Computed values

r2SCAN+D3(BJ)-ATM predicts that TaNb3Mo3Pt in Pmmm has a formation energy of -0.27 eV per atom.
DFT-PBEsol gives Ti2W2CN in I-4m2 an elastic constant C33 of 269.1 GPa, an elastic constant C44 of 98.69 GPa, a Drude plasma energy (mean over directions) of 2.777 eV, a Drude plasma energy (in the basal plane) of 3.049 eV, a Drude plasma energy (along c) of 2.131 eV and a resistivity times mean free path, ρλ (mean over directions) of 14.90 10⁻¹⁶ Ω m².
PET-OMat-S (machine-learned potential) predicts that Ti2IrSi2 in Immm has a bulk modulus of 179 GPa.
DFT-r2SCAN predicts that wolframite-type InTaO4 (-0.5% uniaxial strain along [010]) has a calculated band gap of 4.26 eV.
HSEsol gives Ba3NiO4 in R-3c (+1.2% uniaxial strain along [11-20]) a magnetic moment of 0.25 μB per atom.
DFT-PBEsol predicts that CaAlNi4 in F-43m has a lowest optical phonon at the zone centre (negative if imaginary) of 122.1 cm⁻¹.
DFT-PBEsol gives CaTaVO6 in Cm a formation energy of -2.85 eV per atom.
PET-OMAD-S (machine-learned potential) gives Sn4SSe2Te in R3m a bulk modulus of 52 GPa.